DFT (r2SCAN) run on MnRu3Co (I4mm) (remark: not the ground state) finished: formation enthalpy = 0.14 eV/atom
SevenNet-l3i5 (machine-learned potential) run on WNb3C2N2 (P3m1) finished: formation enthalpy = -0.44 eV/atom
DFT (LDA) run on Cr2AuSe4 (Fd-3m) finished: formation enthalpy = -0.28 eV/atom
r2SCAN+D3(BJ) run on Sn2Pt3S4Se6 (P3m1) (remark: doubtful: it includes the strain energy of another functional's geometry) finished: formation enthalpy = -0.47 eV/atom
DFT (LDA) run on SrTaH7 (P21/m) (remark: doubtful: it includes the strain energy of another functional's geometry) finished: formation enthalpy = -0.40 eV/atom
LAK run on Cs2TaBr6 (Fm-3m) (remark: doubtful: it includes the strain energy of another functional's geometry) finished: formation enthalpy = -1.70 eV/atom
WC run on MnFe5Tl4 (P4/mmm) (remark: doubtful: it includes the strain energy of another functional's geometry) finished: formation enthalpy = 0.54 eV/atom
DFT (r2SCAN) run on LaSb2O4Cl (P4/mmm) finished: formation enthalpy = -2.18 eV/atom